Relaxed structures from a DFT study of NiCl2 adsorbed on Ni(111)

They can include metastable forms and reference structures, such as a clean host or a free molecule. Learned potentials proposed many of the starting structures, and made any amorphous part.

A slab (Cl2Ni65, net moment 40.3 μB), relaxed in rev-vdW-DF2 with the first 32 atoms held:
67
Lattice="9.8909 0 0 -4.9455 8.5658 0 0 0 22.5" pbc="T T F"
Ni 0 0 6
Ni 2.473 0 6
Ni 4.946 0 6
Ni 7.418 0 6
Ni -1.236 2.141 6
Ni 1.236 2.141 6
Ni 3.709 2.141 6
Ni 6.182 2.141 6
Ni -2.473 4.283 6
Ni 0 4.283 6
Ni 2.473 4.283 6
Ni 4.946 4.283 6
Ni -3.709 6.424 6
Ni -1.236 6.424 6
Ni 1.236 6.424 6
Ni 3.709 6.424 6
Ni 0 1.428 8.019
Ni 2.473 1.428 8.019
Ni 4.946 1.428 8.019
Ni 7.418 1.428 8.019
Ni -1.236 3.569 8.019
Ni 1.236 3.569 8.019
Ni 3.709 3.569 8.019
Ni 6.182 3.569 8.019
Ni -2.473 5.71 8.019
Ni 0 5.71 8.019
Ni 2.473 5.71 8.019
Ni 4.946 5.71 8.019
Ni -3.709 7.852 8.019
Ni -1.236 7.852 8.019
Ni 1.236 7.852 8.019
Ni 3.709 7.852 8.019
Ni 3.7 0.706 10.043
Ni 6.183 0.713 10.02
Ni 8.659 0.708 10.027
Ni 0.007 2.854 10.027
Ni 2.472 2.857 10.027
Ni 4.945 2.851 10.027
Ni 7.423 2.853 10.023
Ni -1.235 4.996 10.02
Ni 3.709 4.997 10.027
Ni 6.185 4.999 10.027
Ni 0.009 7.133 10.039
Ni 4.944 7.138 10.027
Ni -2.471 7.15 10.044
Ni 1.255 0.703 10.053
Ni 1.236 5.013 10.054
Ni 2.459 7.13 10.054
Ni 4.977 0.046 12
Ni 7.433 0.02 12.018
Ni 9.877 0.001 12.021
Ni -1.237 2.142 12.026
Ni 1.229 2.153 12.021
Ni 3.717 2.163 12.019
Ni 6.191 2.154 12.02
Ni -0.01 4.261 12.018
Ni 2.483 4.276 12.021
Ni 4.948 4.281 12.027
Ni 7.412 4.268 12.02
Ni -1.261 6.374 12
Ni 3.721 6.419 12.021
Ni 6.168 6.407 12.019
Ni 2.471 0.002 12.164
Ni 1.239 6.423 12.173
Ni -0.664 7.522 13.957
Cl 2.468 0.005 14.406
Cl 1.149 6.475 14.412

A slab (Cl2Ni65, net moment 40.4 μB), relaxed in rev-vdW-DF2 with the first 32 atoms held:
67
Lattice="9.8909 0 0 -4.9455 8.5658 0 0 0 22.5" pbc="T T F"
Ni 0 0 6
Ni 2.473 0 6
Ni 4.946 0 6
Ni 7.418 0 6
Ni -1.236 2.141 6
Ni 1.236 2.141 6
Ni 3.709 2.141 6
Ni 6.182 2.141 6
Ni -2.473 4.283 6
Ni 0 4.283 6
Ni 2.473 4.283 6
Ni 4.946 4.283 6
Ni -3.709 6.424 6
Ni -1.236 6.424 6
Ni 1.236 6.424 6
Ni 3.709 6.424 6
Ni 0 1.428 8.019
Ni 2.473 1.428 8.019
Ni 4.946 1.428 8.019
Ni 7.418 1.428 8.019
Ni -1.236 3.569 8.019
Ni 1.236 3.569 8.019
Ni 3.709 3.569 8.019
Ni 6.182 3.569 8.019
Ni -2.473 5.71 8.019
Ni 0 5.71 8.019
Ni 2.473 5.71 8.019
Ni 4.946 5.71 8.019
Ni -3.709 7.852 8.019
Ni -1.236 7.852 8.019
Ni 1.236 7.852 8.019
Ni 3.709 7.852 8.019
Ni 1.245 0.704 10.026
Ni 3.708 0.719 10.028
Ni 6.194 0.713 10.007
Ni 8.662 0.709 10.022
Ni 0.011 2.857 10.029
Ni 7.422 2.854 10.023
Ni -1.232 5.004 10.04
Ni 1.24 4.997 10.04
Ni 3.712 4.991 10.027
Ni 6.182 4.989 10.027
Ni -2.458 7.126 10.046
Ni 0.002 7.128 10.03
Ni 4.948 7.132 10.027
Ni 2.487 2.845 10.052
Ni 4.933 2.84 10.06
Ni 2.457 7.123 10.058
Ni 5.006 0.037 11.954
Ni 7.447 0.011 12.017
Ni -1.232 2.135 12.023
Ni 1.221 2.131 12.021
Ni 6.214 2.149 12.019
Ni 0 4.245 12.017
Ni 2.482 4.286 12.015
Ni 4.95 4.288 12.026
Ni 7.407 4.271 12.015
Ni 3.718 6.421 12.029
Ni 6.164 6.413 12.027
Ni -2.503 8.551 12.021
Ni 4.94 8.559 12.021
Ni -1.263 6.429 12.098
Ni 1.254 6.428 12.11
Ni 3.709 2.142 12.166
Ni -1.058 8.256 13.944
Cl -0.099 6.309 14.106
Cl 3.474 1.736 14.391

A slab (Cl2Ni65, net moment 40.5 μB), relaxed in rev-vdW-DF2 with the first 32 atoms held:
67
Lattice="9.8909 0 0 -4.9455 8.5658 0 0 0 22.5" pbc="T T F"
Ni 0 0 6
Ni 2.473 0 6
Ni 4.946 0 6
Ni 7.418 0 6
Ni -1.236 2.141 6
Ni 1.236 2.141 6
Ni 3.709 2.141 6
Ni 6.182 2.141 6
Ni -2.473 4.283 6
Ni 0 4.283 6
Ni 2.473 4.283 6
Ni 4.946 4.283 6
Ni -3.709 6.424 6
Ni -1.236 6.424 6
Ni 1.236 6.424 6
Ni 3.709 6.424 6
Ni 0 1.428 8.019
Ni 2.473 1.428 8.019
Ni 4.946 1.428 8.019
Ni 7.418 1.428 8.019
Ni -1.236 3.569 8.019
Ni 1.236 3.569 8.019
Ni 3.709 3.569 8.019
Ni 6.182 3.569 8.019
Ni -2.473 5.71 8.019
Ni 0 5.71 8.019
Ni 2.473 5.71 8.019
Ni 4.946 5.71 8.019
Ni -3.709 7.852 8.019
Ni -1.236 7.852 8.019
Ni 1.236 7.852 8.019
Ni 3.709 7.852 8.019
Ni 3.711 0.709 10.04
Ni 6.178 0.715 10.03
Ni 8.659 0.716 10.022
Ni 0.008 2.852 10.027
Ni 2.48 2.853 10.027
Ni 7.425 2.86 10.027
Ni -1.228 5.008 10.045
Ni 1.247 4.994 10.027
Ni 6.182 4.986 10.029
Ni -2.462 7.137 10.031
Ni -0.005 7.13 10.04
Ni 2.475 7.135 10.023
Ni 4.943 7.141 10.007
Ni 1.261 0.7 10.06
Ni 4.952 2.865 10.051
Ni 3.733 4.985 10.061
Ni 4.983 0.009 12.017
Ni 7.425 0 12.023
Ni 9.869 0.012 12.017
Ni -1.224 2.134 12.022
Ni 1.239 2.142 12.029
Ni 3.705 2.142 12.013
Ni 6.203 2.127 12.023
Ni -2.437 4.257 12.022
Ni 0.024 4.265 12.027
Ni 2.469 4.277 12.027
Ni 1.258 6.415 12.016
Ni 3.69 6.44 12.017
Ni 6.121 6.452 11.953
Ni 2.463 0.004 12.11
Ni -1.219 6.392 12.1
Ni 4.949 4.276 12.167
Ni -2.904 5.652 13.944
Cl -1.707 7.46 14.107
Cl 5.441 4.249 14.387

A slab (Cl2Ni65, net moment 40.3 μB), relaxed in rev-vdW-DF2 with the first 32 atoms held:
67
Lattice="9.8909 0 0 -4.9455 8.5658 0 0 0 22.5" pbc="T T F"
Ni 0 0 6
Ni 2.473 0 6
Ni 4.946 0 6
Ni 7.418 0 6
Ni -1.236 2.141 6
Ni 1.236 2.141 6
Ni 3.709 2.141 6
Ni 6.182 2.141 6
Ni -2.473 4.283 6
Ni 0 4.283 6
Ni 2.473 4.283 6
Ni 4.946 4.283 6
Ni -3.709 6.424 6
Ni -1.236 6.424 6
Ni 1.236 6.424 6
Ni 3.709 6.424 6
Ni 0 1.428 8.019
Ni 2.473 1.428 8.019
Ni 4.946 1.428 8.019
Ni 7.418 1.428 8.019
Ni -1.236 3.569 8.019
Ni 1.236 3.569 8.019
Ni 3.709 3.569 8.019
Ni 6.182 3.569 8.019
Ni -2.473 5.71 8.019
Ni 0 5.71 8.019
Ni 2.473 5.71 8.019
Ni 4.946 5.71 8.019
Ni -3.709 7.852 8.019
Ni -1.236 7.852 8.019
Ni 1.236 7.852 8.019
Ni 3.709 7.852 8.019
Ni 1.238 0.708 10.03
Ni 3.714 0.708 10.024
Ni 8.659 0.712 10.028
Ni 4.953 2.843 10.024
Ni 0.003 2.855 10.025
Ni 2.479 2.857 10.024
Ni 7.417 2.86 10.047
Ni 1.234 4.999 10.022
Ni 3.703 5.012 10.029
Ni 6.187 4.992 10.021
Ni -2.472 7.134 10.028
Ni 0.007 7.137 10.027
Ni 4.942 7.128 10.047
Ni 6.19 0.727 10.055
Ni -1.251 4.987 10.056
Ni 2.491 7.132 10.054
Ni 4.889 4.249 11.95
Ni 0.02 0.011 12.023
Ni 2.486 0.003 12.025
Ni 7.42 0.001 12.021
Ni -1.2 2.129 12.012
Ni 1.246 2.139 12.026
Ni 3.696 2.122 12.014
Ni 0.02 4.284 12.019
Ni 2.453 4.273 12.013
Ni -3.667 6.443 12.019
Ni -1.214 6.441 12.028
Ni 1.229 6.426 12.022
Ni 0.001 8.564 12.029
Ni 6.188 2.129 12.106
Ni -2.452 4.303 12.116
Ni 3.709 6.429 12.163
Ni 5.647 5.122 13.946
Cl 6.872 3.339 14.133
Cl 4.084 6.502 14.397

A slab (Cl2Ni65, net moment 40.2 μB), relaxed in rev-vdW-DF2 with the first 32 atoms held:
67
Lattice="9.8909 0 0 -4.9455 8.5658 0 0 0 22.5" pbc="T T F"
Ni 0 0 6
Ni 2.473 0 6
Ni 4.946 0 6
Ni 7.418 0 6
Ni -1.236 2.141 6
Ni 1.236 2.141 6
Ni 3.709 2.141 6
Ni 6.182 2.141 6
Ni -2.473 4.283 6
Ni 0 4.283 6
Ni 2.473 4.283 6
Ni 4.946 4.283 6
Ni -3.709 6.424 6
Ni -1.236 6.424 6
Ni 1.236 6.424 6
Ni 3.709 6.424 6
Ni 0 1.428 8.019
Ni 2.473 1.428 8.019
Ni 4.946 1.428 8.019
Ni 7.418 1.428 8.019
Ni -1.236 3.569 8.019
Ni 1.236 3.569 8.019
Ni 3.709 3.569 8.019
Ni 6.182 3.569 8.019
Ni -2.473 5.71 8.019
Ni 0 5.71 8.019
Ni 2.473 5.71 8.019
Ni 4.946 5.71 8.019
Ni -3.709 7.852 8.019
Ni -1.236 7.852 8.019
Ni 1.236 7.852 8.019
Ni 3.709 7.852 8.019
Ni 1.247 0.717 10.007
Ni 3.714 0.711 10.023
Ni 6.194 0.706 10.04
Ni 8.651 0.713 10.029
Ni 2.476 2.857 10.022
Ni 4.956 2.857 10.03
Ni 7.424 2.852 10.041
Ni -1.236 4.994 10.027
Ni 1.235 4.995 10.027
Ni 3.709 5.002 10.027
Ni -0.002 7.135 10.027
Ni 2.473 7.15 10.045
Ni 4.953 7.128 10.03
Ni -0.017 2.841 10.059
Ni 6.183 5.007 10.052
Ni -2.488 7.127 10.06
Ni 0.068 0.028 11.952
Ni 2.498 0.015 12.017
Ni 3.708 2.143 12.024
Ni 1.264 2.153 12.018
Ni 6.15 2.153 12.017
Ni -2.463 4.283 12.016
Ni 0.004 4.283 12.03
Ni 2.466 4.277 12.022
Ni 4.931 4.27 12.021
Ni -1.224 6.417 12.026
Ni 1.221 6.409 12.027
Ni 3.682 6.398 12.022
Ni -0.014 8.558 12.015
Ni -1.221 2.145 12.108
Ni 2.468 8.536 12.098
Ni -3.705 6.417 12.17
Ni 4.166 7.788 13.94
Cl 7.892 1.017 14.108
Cl 5.743 6.423 14.398

A slab (Cl2Ni65, net moment 40.2 μB), relaxed in rev-vdW-DF2 with the first 32 atoms held:
67
Lattice="9.8909 0 0 -4.9455 8.5658 0 0 0 22.5" pbc="T T F"
Ni 0 0 6
Ni 2.473 0 6
Ni 4.946 0 6
Ni 7.418 0 6
Ni -1.236 2.141 6
Ni 1.236 2.141 6
Ni 3.709 2.141 6
Ni 6.182 2.141 6
Ni -2.473 4.283 6
Ni 0 4.283 6
Ni 2.473 4.283 6
Ni 4.946 4.283 6
Ni -3.709 6.424 6
Ni -1.236 6.424 6
Ni 1.236 6.424 6
Ni 3.709 6.424 6
Ni 0 1.428 8.019
Ni 2.473 1.428 8.019
Ni 4.946 1.428 8.019
Ni 7.418 1.428 8.019
Ni -1.236 3.569 8.019
Ni 1.236 3.569 8.019
Ni 3.709 3.569 8.019
Ni 6.182 3.569 8.019
Ni -2.473 5.71 8.019
Ni 0 5.71 8.019
Ni 2.473 5.71 8.019
Ni 4.946 5.71 8.019
Ni -3.709 7.852 8.019
Ni -1.236 7.852 8.019
Ni 1.236 7.852 8.019
Ni 3.709 7.852 8.019
Ni 1.249 0.707 10.04
Ni 3.699 0.707 10.045
Ni 6.178 0.711 10.027
Ni 8.659 0.704 10.03
Ni 0.005 2.852 10.023
Ni 2.474 2.859 10.027
Ni 4.947 2.857 10.027
Ni 7.418 2.851 10.022
Ni -1.234 4.986 10.007
Ni 3.712 4.997 10.027
Ni -2.474 7.142 10.03
Ni 0.013 7.137 10.03
Ni 4.952 7.135 10.041
Ni 1.239 5.016 10.06
Ni 6.186 5.018 10.059
Ni 2.465 7.132 10.052
Ni 4.954 0.036 12.022
Ni 7.423 0.019 12.021
Ni 9.865 0.021 12.017
Ni 8.653 2.142 12.024
Ni 1.236 2.158 12.015
Ni 3.715 2.162 12.027
Ni 6.184 2.15 12.021
Ni 0 4.253 12.017
Ni 2.485 4.276 12.027
Ni 4.947 4.278 12.03
Ni 7.422 4.252 12.018
Ni -1.226 6.351 11.953
Ni 3.714 6.415 12.016
Ni 2.495 0.018 12.098
Ni 6.186 6.408 12.108
Ni 1.245 6.424 12.169
Ni -0.951 7.488 13.941
Cl -3.116 7.637 14.107
Cl 1.027 6.826 14.395
